1. CaMg2Rh (space group Pnma): r²SCAN DOS near E_F (about ±0.4 eV) 0.461 states/eV per atom
2. tetragonal GaCuMg2Se4 (space group I-42m), Cl incorporated on the Se sublattice (ClSe), 1 in 20: r2SCAN+D4 cell spin magnetic moment 1 μB, maximum local spin moment 0.266 μB
3. hexagonal AlZnV4C2 (space group P-6m2): PET-OMat-S (machine-learned potential) (remark: without LO-TO splitting) ω_max(Γ) 684 cm^-1
4. monoclinic Zn2CaRb2Se2S2 (space group Cm): PBEsol aggregate shear-wave velocity V_S 2.093 km s⁻¹, Debye temperature (elastic) 234.0 K
5. Sn3Si5 (space group P-4m2), neutral Si vacancy (next to 4 Si), 32-atom cell, Sn-rich: MACE-MPA-0 (machine-learned potential) ΔE_f 2.57 eV
6. NiPd3Au3Al (space group C2/c): PBEsol (remark: doubtful: the average over energy may be far from the value at the Fermi level itself, and can even change the other way) DOS near E_F (about ±0.4 eV) 0.538 states/eV per atom
7. rhombohedral Ga7Te10 (space group R32), Ti incorporated on the Te sublattice (TiTe) (site 4 of 5), 1 in 20: LDA calculated gap between the highest occupied and lowest unoccupied levels 0.171 eV
8. orthorhombic SnAu4SiSb2 (space group Imma): HSE06 calculated E_gap 0.00 eV
9. trigonal Al6CuPt3 (space group P3m1): LDA DOS near E_F (about ±0.2 eV) 0.193 states/eV per atom
10. orthorhombic AlAu2 (0 0 1) (space group Pnma), 17.7 Å film: r²SCAN average distance from each atom to its closest neighbor 2.638 Å, slab thickness between the outermost nuclei 16.59 Å, minimum interatomic distance 2.591 Å
11. triclinic GaIn3La3 (space group P-1), neutral vacancy on the Ga sublattice (VGa), 28-atom cell: r²SCAN mean outward NN displacement Δr around the defect -0.029 Å, maximum change in position of a host atom 0.226 Å
12. tetragonal ordered MgIn4.5Ga0.5 (space group P4/mmm), neutral In self-interstitial (In_i), 24-atom cell, from the pure elements: optB88-vdW (remark: doubtful: it includes the strain energy of another functional's geometry) ΔE_f 1.01 eV
13. tetragonal Y4CS3 (space group I4/mmm): PBEsol (remark: without LO-TO splitting) ω_max(Γ) 449 cm^-1
14. tetragonal BiTb2O2 (space group I4/mmm): BEEF-vdW magnetic moment per atom 2.37 μB/atom
15. rhombohedral Ga4AlZn3 (space group R-3m): HISS DOS near E_F (about ±0.4 eV) 0.270 states/eV per atom
16. Sc3Cu4Sn2 (space group P31m), Zn substituting for Cu (9-fold site), 1 in 12: PBEsol DOS near E_F (about ±0.4 eV) 0.558 states/eV per atom
17. cubic AlCoRuTi (1 1 0) (space group F-43m), 4.2 Å film: PBEsol calculated E_gap 0.00 eV
18. orthorhombic antiperovskite Sr3SiO, Ge incorporated on the Si sublattice (GeSi), 1 in 8: LDA (remark: doubtful: it includes the strain energy of another functional's geometry) substitution energy -0.56 eV
19. orthorhombic GaCu12Ge3 (space group Fmm2): PBEsol DOS near E_F (about ±0.4 eV) 0.282 states/eV per atom
20. trigonal In3NiPt2La3 (space group P31m), neutral vacancy on the In sublattice (VIn), 27-atom cell, from the pure elements: r²SCAN ΔE_f 1.80 eV
21. rhombohedral Al7P4As3 (space group R3), Si incorporated on the P sublattice (SiP) (site 2 of 2), 1 in 12: r²SCAN calculated largest spacing between adjacent energy levels near the Fermi level 1.585 eV, calculated gap between the highest occupied and lowest unoccupied levels 0.000 eV
22. Mn2SiGe3 (space group Amm2): PBEsol (remark: not the ground state) alloy formation enthalpy from the I4/mmm parent compounds MnSi2 and MnGe2 28.64 meV per atom
23. monoclinic SnZnY2 (0 1 0) (space group P21/m), 6.3 Å film: r²SCAN average distance from each atom to its closest neighbor 2.871 Å, slab thickness between the outermost nuclei 4.593 Å, minimum interatomic distance 2.728 Å
24. U2SbN2 (space group I4/mmm), (100) surface, 7.6 Å film: r²SCAN DOS near E_F (about ±0.2 eV) 0.577 states/eV per atom, spin polarisation in the vicinity of the Fermi level 62.86 %, maximum local spin moment 1.523 μB